Computed values

When the etch step (*Si)SiHF2 + HCl(g) → *SiH + SiHClF2(g) (HCl breaking the last Si-Si back bond) on Si(111), with one H on each top Si atom (1.15 nm² cell) is calculated with r2SCAN+rVV10, the change in outward dipole moment per cell from the initial surface to the transition state is -0.15 e Å, the Hirshfeld charge at the saddle point on the Cl atom taking part in the reaction is -0.14 e, the Hirshfeld charge at the saddle point on the H atom taking part in the reaction is -0.01 e and the outward surface dipole change per cell from before to after the step, with any gas-phase product removed is 0.16 e Å. When the etch step (*CH2)2(*O)SiF + HF(g) → (*CH2)2SiF2 + *OH (HF breaking the Si-O back bond; CH2 in place of two of the site's O neighbours) on (101)-oriented α-cristobalite SiO₂ with 4.9 single surface silanol groups per square nanometer (lateral cell size: 1.63 nm²) is calculated with r2SCAN+rVV10, the outward dipole moment of the cell with the products adsorbed, relative to the unreacted surface is -0.30 e Å.